Calculated properties

crystal	symmetry	case	theory	remark	result
Hf2InC (hafnium indium carbide)	#160	-	HSE03	-	average volume per atom 17.7 Å³ per atom
As2 Ba1 Ni1 Zn1	#119	-	DFT (PBEsol)	-	lowest zone-center optical phonon frequency (negative if imaginary) 38.94 1/cm; phonon-limited in-plane resistivity ρ_ab at 300 K 47.92 uOhm cm; phonon-limited resistivity along the c axis at 300 K 99.88 uOhm cm; electron-phonon coupling constant λ 0.844; electron mean free path at 300 K 2.804 nm
Al2 Sn1 Te1	#122	-	r2SCAN meta-GGA	doubtful	m_e* 0.33 m₀
ZrAl3-type Pd3In	I4/mmm	-1% biaxial strain in the (100) plane	DFT (PBEsol)	-	calculated E_gap 0.00 eV